First-principles data

| crystal | space group | system | method | remark | result |
|---|---|---|---|---|---|
| MoPt3Cu2 | P4/mmm | +0.5% equibiaxial strain in (001) | PET-OMAD-S (machine-learned potential) | - | elastic strain energy 0.484 meV/atom; mean in-plane stress σ_∥ (positive = tensile) 1.102 GPa |
| Hg3ZnS2Te2 | P3m1 | +1.2% biaxial strain in the (0001) plane | vdW-DF2 | - | elastic strain energy 2.081 meV/atom; mean in-plane stress σ_∥ (positive = tensile) 0.791 GPa |
| Fe2Ni3Cu | P4/mmm | under biaxial strain of +1.5% in the (110) plane, other dimensions fixed | EAM (force field) | - | elastic strain energy 4.503 meV/atom; mean in-plane stress σ_∥ (positive = tensile) 4.108 GPa |
| Cs2La2TeSe3 | P3m1 | +2% equibiaxial strain in (11-20) | SevenNet-0+D3(BJ) (machine-learned potential) | - | elastic strain energy 4.346 meV/atom; mean in-plane stress σ_∥ (positive = tensile) 0.944 GPa |
| VFe8 | I4/mmm | -0.75% equibiaxial strain in (001) | MACE-MPA-0 (machine-learned potential) | - | elastic strain energy 1.090 meV/atom; mean in-plane stress σ_∥ (positive = tensile) -1.925 GPa |
| tetragonal copper cadmium germanium selenide | - | -3% equibiaxial strain in (100) | SOGGA | - | elastic strain energy 8.555 meV/atom; mean in-plane stress σ_∥ (positive = tensile) -2.009 GPa |
| Cu3AsSe4 | P-43m | -3% uniaxial deformation along [001], cell otherwise fixed | PET-OMat-S (machine-learned potential) | - | elastic strain energy 5.023 meV/atom; axial stress under uniaxial loading (tensile positive) -2.442 GPa |
| Ni8Zn5HgGe2 | Cmmm | +1.6% equibiaxial strain in (001) | SevenNet-0 (machine-learned potential) | - | elastic strain energy 2.592 meV/atom; mean in-plane stress σ_∥ (positive = tensile) 2.093 GPa |
| hexagonal dilithium peroxide | P63/mmc | +0.75% [1-100] uniaxial strain | MACE-MPA-0 (machine-learned potential) | - | elastic strain energy 0.207 meV/atom; axial stress under uniaxial loading (tensile positive) 1.015 GPa |
| Ti3Pt | Pm-3n | [110], [001] shear strain component = +1.5% | MEAM (force field) | - | elastic strain energy 0.394 meV/atom; shearing stress 0.512 GPa |
| β-tungsten monoboride | - | +1.2% equibiaxial strain in (001) | PET-OMAD-S (machine-learned potential) | - | elastic strain energy 4.086 meV/atom; mean in-plane stress σ_∥ (positive = tensile) 5.066 GPa |
| D019 WCo3 | P63/mmc | +2.4% biaxial strain in the (0001) plane | PBEsol | doubtful | elastic strain energy 23.71 meV/atom |
| Hf2Co6B | Fm-3m | +0.75% equibiaxial strain in (001) | PBEsol | - | elastic strain energy 1.198 meV/atom; mean in-plane stress σ_∥ (positive = tensile) 2.464 GPa |
| beta-mercury(II) sulfide | F-43m | +0.75% equibiaxial strain in (001) | HSE06 | doubtful: the k-mesh, or the interpolation on it, may be too coarse | elastic strain energy 0.722 meV/atom; mean in-plane stress σ_∥ (positive = tensile) 0.537 GPa |
| indium monobismuthide | P4/nmm | -1.2% equibiaxial strain in (100) | PET-OMat-S (machine-learned potential) | - | elastic strain energy 1.232 meV/atom; mean in-plane stress σ_∥ (positive = tensile) -0.428 GPa |
| BaCu2O2 | I41/amd | -1% [100] uniaxial strain | SevenNet-0 (machine-learned potential) | - | elastic strain energy 0.397 meV/atom; axial stress under uniaxial loading (tensile positive) -0.758 GPa |
| Pt2Ge2TeSe | P21 | -1% uniaxial strain along [010] | r2SCAN | - | elastic strain energy 1.487 meV/atom; axial stress under uniaxial loading (tensile positive) -2.341 GPa |
| laitakarite (Bi4Se3) | - | -1.2% [11-20] uniaxial strain | HSE06+D3(BJ) | - | elastic strain energy 0.802 meV/atom; axial stress under uniaxial loading (tensile positive) -0.746 GPa |
| MnCoNi2 | Pmmm | +1.5% equibiaxial strain in (001) | MEAM (force field) | - | elastic strain energy 4.981 meV/atom; mean in-plane stress σ_∥ (positive = tensile) 4.639 GPa |
| Nb12InAl3 | Pmmm | +1.5% uniaxial strain along [010], other dimensions held | PBEsol | - | elastic strain energy 2.315 meV/atom; axial stress under uniaxial loading (tensile positive) 3.811 GPa |
| Sr2Bi2O2Se3 | C2/m | +1.5% equibiaxial strain in (001) | PBEsol | - | elastic strain energy 2.870 meV/atom; mean in-plane stress σ_∥ (positive = tensile) 1.321 GPa |
| U2RuGa8 | P4/mmm | +2.4% [001] uniaxial strain | LDA | not the ground state; doubtful | elastic strain energy 4.077 meV/atom; axial stress under uniaxial loading (tensile positive) 3.052 GPa |
| Y2WMoSi2C | Cm | -2% [001] uniaxial strain | PET-OMAD-S (machine-learned potential) | - | elastic strain energy 2.488 meV/atom; axial stress under uniaxial loading (tensile positive) -2.334 GPa |
| Sn4Si9C | Cm | +1.6% [001] uniaxial strain | AM05 | - | elastic strain energy 2.383 meV/atom; axial stress under uniaxial loading (tensile positive) 2.227 GPa |